interstitial O in amorphous Ga-Zn oxide (Ga:Zn = 1:2) (at a site where it rests at charge 0 as a peroxide ion, with O bonded to Ga at 1.90 Å, Zn at 2.08 Å, and O bonded to Zn at 1.92 Å, Zn at 1.98 Å, Fermi level at the conduction band minimum, against ½O2) was studied in HSE06 (relaxed in HSE06) (remark: a learned potential made the glass; not checked against measurements, and a related check on crystals missed; one site in one model; a lower form of another sort isn't counted), where its ΔE_f (charge -1) equals -0.12 eV.
the CNH₂–NiSi(010) adsorption system (nickel/silicon surface termination, Miller indices in the b < a < c setting) was studied in r2SCAN+rVV10//rev-vdW-DF2 (remark: the same calculation in rev-vdW-DF2 missed its lab check), where its formation energy (gas-phase references: CH₄, NH₃, H₂) equals 1.18 eV.
The band of the symmetric Si-Cl stretch of Cl bonded to Si (mixed with the motion of the slab's own bonds; Si-Si stretch of Si bonded to three Cl and Si; one mode per cell) at the reacting site after the step Si-H* + SiCl4 → Si-SiCl3* + HCl on H-terminated Si(100)-(2×1) (one H per dimer atom) (cell area 1.2 nm²) was studied in r2SCAN+rVV10 (remark: the product may have lower forms; less sure, as it couples to atoms that were held), where its proportion of the band due to the named motion equals 41 %.
2D NbOBr₂ (monolayer, NbOI₂ prototype) (at +4% biaxial strain, uniform polarization reversal at fixed lattice, s is the path length over all atoms) was studied in r2SCAN+rVV10 (remark: not checked against measurements), where its polar displacement of the metals along the metal-oxygen chain axis at s = 0.09 Å equals 0.22 Å, its polar displacement of the metals along the metal-oxygen chain axis at s = 0.15 Å equals 0.19 Å, its polar displacement of the metals along the metal-oxygen chain axis at s = 0.25 Å equals 0.12 Å, its polar displacement of the metals along the metal-oxygen chain axis at s = 0.39 Å equals 0.03 Å and its polar displacement of the metals along the metal-oxygen chain axis at s = 0.48 Å equals 0.00 Å.
Within r2SCAN+rVV10, antipolar orthorhombic (Pbca) ZrO2 with Mg on 3.12% of the cation sites and compensating vacancies on 1.56% of the O sites (clamped to the polar phase's (111) plane at -2% biaxial strain, in its own lowest orientation, one quasi-random Zr31MgO63 cell) is found to have a mean net Bader charge of Mg of 1.76 e, a mean net Bader charge of Zr of 2.68 e and a mean net Bader charge of O of -1.35 e.
Within r2SCAN+rVV10, an O atom (in C2H7HfO3Zn; bonded to Zn and Hf; accepting an H bond from O) of the adsorbed product of the step Hf-O-H* + ZnEt2 → Hf-O-ZnEt* + C2H6 (earlier: HfCl4 binds at O-H and loses Cl as HCl, then H2O replaces the grafted group's Cl with OH, releasing HCl (three times)) on hydroxylated α-cristobalite SiO₂(101) (single silanols, 4.9 OH/nm²) (surface coverage 0.61 nm⁻²) (remark: the product may have lower forms) is found to have a d_O-Zn of 1.86 Å, a d_O-Hf of 1.96 Å, a hydrogen-bond distance to the H of the donor O–H group of 1.60 Å and a height relative to the topmost heavy atom of the surface before adsorption of 1.1 Å.
An O atom (bonded to 3 Hf at 2.06 to 2.15 Å; 3.6 Å from the defect's centre; 4.5 Å into the amorphous HfO2 from the electrode's outer plane) at Ti on Hf's site (2.1 Å into the amorphous HfO2 from the electrode's outer plane) in a stack of a-HfO₂ and a-SiO₂ between two TiN(001) electrodes (+1.7 O/nm²) was studied in r2SCAN ΔSCF (remark: atoms' shifts narrowly missed their lab check; one small model of the interface; includes a wider rearrangement of the stack), where its ΔBE (O 1s, same atom, with defect minus without) equals 0.38 eV.
Within r2SCAN+rVV10, perovskite SrTiO₃ with 1 W substituting for Ti and 1 Sr vacancy per 8 formula units (lowest arrangement found, stress-free, space group R3, pseudocubic axes a ≤ b ≤ c) (remark: not checked against measurements) is found to have a unit cell parameter a of 3.896 Å, a b-axis lattice constant of 3.896 Å, a c of 3.896 Å, a formula-unit volume of 59.14 Å3 and an average cation–anion–cation bond angle between linked octahedra of 171.8 °.